amorphous SiO2 with 4.1 OH per nm², C atom (in a molecule with no bond to the surface; bonded to 3 H and N; one of 4 alike) of intact adsorbed Zr(NEtMe)4, coverage 0.69 per nm² by r²SCAN ΔSCF on r²SCAN+rVV10 geometries (remark: not checked against measurements; one small patch, and a learned potential made the glass; the surface is metastable, as it has a lower form; at best metastable, as a reacted form is lower) => C 1s CLS relative to gas-phase Zr(NEtMe)4 reference (C bonded to 3 H and N, mean over 4 atoms) 0.26 eV, initial-state part of the C 1s shift (relative to C bonded to 3 H and N in gaseous Zr(NEtMe)4, a mean over 4 such atoms) 0.79 eV, final-state (screening) part of the C 1s shift (relative to C bonded to 3 H and N in gaseous Zr(NEtMe)4, a mean over 4 such atoms) -0.53 eV
hydroxylated monoclinic HfO2 (-111) facet with 2.3 terminal OH and 2.3 μ-OH groups per nm², C atom (in C6H6N; bonded to H and 2 C; one of 5 alike) of the adsorbed product of the step OH* + aniline → NHPh* + H2O, coverage 0.76 × 10¹⁴ cm⁻² by PBEsol ΔSCF on r²SCAN+rVV10 geometries (remark: not checked against measurements; the product may have lower forms) => core-level C 1s binding-energy shift (relative to C bonded to H and 2 C in gaseous aniline, C-C 1.39 to 1.40 Å) -0.66 eV